DFT results

| crystal | space group | system | method | remark | result |
|---|---|---|---|---|---|
| Ga3AlN4 | Amm2 | +2% uniaxial strain along [010], other dimensions held | r²SCAN | - | hole mass (harmonic mean over directions) 0.474 m_e; energy relative to the unstrained cell 5.161 meV/atom; uniaxial stress, positive in tension 7.418 GPa |
| Ga5AlPAs5 | P3m1 | +1.5% uniaxial strain along [1-100], other dimensions held | GGA-PBE | - | hole mass (harmonic mean over directions) 0.084 m_e; energy relative to the unstrained cell 1.825 meV/atom; uniaxial stress, positive in tension 1.818 GPa |
| SnBr4 | P21/c | +2.25% shear strain between [010] and [001] | r²SCAN+D3(BJ) | doubtful | hole mass (harmonic mean over directions) 1.394 m_e |
| LuBiAl2O6 | P4/mmm | - | r²SCAN | doubtful | hole mass (harmonic mean over directions) 1.020 m_e |
| Pb5SSe4 | Immm | +3.6% uniaxial strain along [001], other dimensions held | mBJ | - | hole mass (harmonic mean over directions) 0.185 m_e |
| SnGeSe2 | Pmn21 | - | SCAN | - | hole mass (harmonic mean over directions) 0.222 m_e |
| AgSbO2 | C2/m | - | GGA-PBEsol | - | hole mass (harmonic mean over directions) 0.995 m_e |
| GeSi2O6 | C2 | - | GGA-PBE | doubtful | hole mass (harmonic mean over directions) 3.420 m_e |
| WMoSe2Te2 | P-6m2 | - | revPBE | - | hole mass (harmonic mean over directions) 1.017 m_e |
| WMoTe4 | P-6m2 | +0.5% biaxial strain in the (0001) plane | LDA+SOC | - | hole mass (harmonic mean over directions) 0.389 m_e |
| SiGe5N8 | Pm | +1.6% biaxial strain in the (001) plane, other dimensions held | RPBE | doubtful | hole mass (harmonic mean over directions) 1.655 m_e |
| La2SbF2Cl | P4mm | - | rVV10 | doubtful: the gap is so narrow that the bands may be inverted | hole mass (harmonic mean over directions) 0.214 m_e |
| MgZnO2 | Cm | +1.5% biaxial strain in the (001) plane | PBE+D3(BJ) | - | hole mass (harmonic mean over directions) 0.834 m_e |
| CsPbIClBr | Pmmm | +3% shear strain between [010] and [100] | GGA-PBEsol | - | hole mass (harmonic mean over directions) 0.140 m_e; energy relative to the unstrained cell 0.723 meV/atom; shear stress 0.185 GPa |
| pyrochlore La2Zr2O7 | - | +1.5% uniaxial strain along [001] | r²SCAN | doubtful | hole mass (harmonic mean over directions) 0.829 m_e |
| Al5P3As2 | R3m | +1.5% biaxial strain in the (0001) plane | PBE+D3(BJ) | - | hole mass (harmonic mean over directions) 0.301 m_e |
| GaScSi2O7 | C2 | - | GGA-PBEsol | - | hole mass (harmonic mean over directions) 2.101 m_e |
| phenacite-type Ge3N4 | - | - | GGA-PBE | doubtful | hole mass (harmonic mean over directions) 6.293 m_e |
| Ag2TaNbO6 | R3 | +3.6% biaxial strain in the (0001) plane, other dimensions held | GGA-PBEsol | doubtful | hole mass (harmonic mean over directions) 2.194 m_e |
| In2GaYN4 | Pm | +1% uniaxial strain along [001] | DFT-LDA | - | hole mass (harmonic mean over directions) 1.875 m_e |
| ScInAl2O6 | R32 | R32 order with 100% unlike pairs | GGA-PBEsol | doubtful | hole mass (harmonic mean over directions) 1.737 m_e |
| Ga4AlP5 | R3m | - | r²SCAN | - | hole mass (harmonic mean over directions) 0.245 m_e |
| KInSe2 | I-42d | +1% biaxial strain in the (001) plane | PBEsol+D3(BJ) | - | hole mass (harmonic mean over directions) 0.588 m_e |
| InSc2AlN4 | P-4m2 | -2.25% uniaxial strain along [100], other dimensions held | GGA-PBE | - | hole mass (harmonic mean over directions) 1.069 m_e; energy relative to the unstrained cell 5.723 meV/atom; uniaxial stress, positive in tension -5.746 GPa |